* ScInGaN₃ (P3m1, #156), neutral point defect V_{N} (next to 3 In and 3 Sc), 24-atom host supercell: revTPSS (remark: doubtful: the moment doesn't fit the electron count, so bands are partly filled on this k-mesh) net spin moment of the cell 0.781 μB, largest spin moment on one atom 0.094 μB
* (110) L10 NiFe surface (P4/mmm, #123), 3.5 Å thick layer: GGA-PBEsol net moment 1.8 μB/atom
* SnSiO4 (I-4): PET-OMAD-S (machine-learned potential) volume 18 Å³/atom
* Cd₂ZnS₃ (P3m1, #156), point defect Al_{Zn}, substituted fraction x = 1/4: rev-vdW-DF2 (remark: doubtful: it includes the strain energy of another functional's geometry) substitution energy 0.2 eV